Calculated properties

compound	space group	case	functional	remark	result
YSc3O6	P21/m	(30-1) surface, ending in 2 O over O, from the bulk band edges	HSE	-	IP 7.39 eV
CaAl₂O(BO₃)₂	R3̄c	vacant O site (Va_O), 6a (0, 0, 0.25)	r2SCAN with HSE06 band edges	further charges may be stable	0–0 transition energy for electron capture starting from charge state +1 4.10 eV; reorganisation energy λ for electron capture by a centre of charge +1 1.57 eV; mean energy of the phonons coupled to electron capture by a center of charge +1 72 meV; lower limit of the Huang-Rhys parameter for electron capture at q = +1 21.9; classical barrier height E_b for radiationless electron capture at defect charge +1 1.01 eV; emission peak energy for radiative electron capture in charge state +1 2.52 eV
MgTi₂O₂(PO₄)₂	P2₁/c	Al dopant on a Mg site (Al_Mg)	r2SCAN with HSE06 band edges	further charges may be stable	0–0 transition energy for hole capture starting from charge state 0 3.86 eV; lattice relaxation energy for hole capture by the 0 charge state 0.92 eV; average phonon energy for hole capture in charge state 0 104 meV; lower bound on the HR factor for hole capture at charge 0 8.8; ΔE_b (classical, nonradiative hole capture, q = 0) 2.36 eV; luminescence peak if a centre of charge 0 captures a hole radiatively 2.94 eV
Ni₂Hf₀.₇₅Ta₀.₂₅Al	Fm3̄m	random-alloy phase	r²SCAN	-	average Ni–Hf nearest-neighbor distance 2.63 angstrom; average Ni–Ta nearest-neighbor distance 2.54 angstrom
Al2O3	Pna21	O vacancy, site 4a at 0.02 0.17 0.14	r2SCAN with HSE06 band edges	-	no. of unpaired electrons for defect charge +2 0.00; no. of unpaired electrons for defect charge +1 1; no. of unpaired electrons for defect charge 0 0.00; no. of unpaired electrons for defect charge -1 1
Pb₉O₄Br₁₀(110) slab	P4/n	terminated by half a layer of Br, with PbBr beneath, from the bulk band edges	r2SCAN+rVV10	-	electron affinity (EA) 3.61 eV
Al2Si2O7	C2/m	F on O's site, site 2c at 0 0 0.5, in the growth that favours it most	r2SCAN with HSE06 band edges	further charges may be stable; The perfect crystal gains by a distortion that a defect or a carrier set off in another calculation, so it is probably unstable at 0 K, and these numbers are for the undistorted form	ΔE_f(q = +1) with the Fermi energy at the VBM -3.41 eV; ΔE_f(q = -1) with the Fermi energy at the VBM 7.12 eV
calcium europium bromide CaEuBr₄	P2/m	-	r2SCAN+rVV10	-	shortest Ca–Br bond length 2.90 angstrom; shortest Eu–Br bond length 3.00 angstrom
Mg2VO4	I41/amd	(110) surface, ending in half a plane of Mg2O4 over V	r2SCAN+U	-	surface energy γ 1.02 J/m²
fcc metallic rhodium	-	single silicon impurity atom	r²SCAN	it replaces Rh	enthalpy of dissolution of the solute from its elemental form -1.45 eV; E_sol at the solubility limit 0.79 eV; relaxation volume ΔV_rel -1.8 Å³ per solute atom; binding energy E_b of the most strongly bound adjacent solute–vacancy pair 0.03 eV
rutile stannic oxide	-	N–Zn complex (N_O–Zn_Sn)	HSE	-	metastable ε(-/2-) − E_v 2.09 eV; metastable E_c − ε(-/2-) 0.75 eV
C₁₄H₁₅O₂₂S₄Sc₃	P1̄	-	r2SCAN+rVV10	-	monolayer electron affinity 4.23 eV; layer thickness z_max − z_min from atomic coordinates 8.50 angstrom; d_interlayer (bulk) 6.98 angstrom; shortest interlayer contact 1.69 angstrom
La₃Si₆N₁₁(100) slab	P4bm	N-terminated, with Si beneath, from the bulk band edges	r²SCAN	-	electron affinity (EA) 1.39 eV
Ba₄SeS₃	Cmmm	Pm dopant on a Ba site (Pm_Ba), Wyckoff site 4g, x = 0.24, y = 0, z = 0	HSE	further charges may be stable; 4f levels left out	ε(+/0) − E_v 2.96 eV; E_c − ε(+/0) 0.04 eV
Sr₂PdAuIn₄ intermetallic	Amm2	(100) slab, SrAu-terminated, with In beneath	r²SCAN	-	workfunction 2.59 eV
LaMgB₃O₇(110) slab	Cmme	terminated by half a layer of BO, with O beneath, from the bulk band edges	HSE	-	electron affinity (EA) 2.79 eV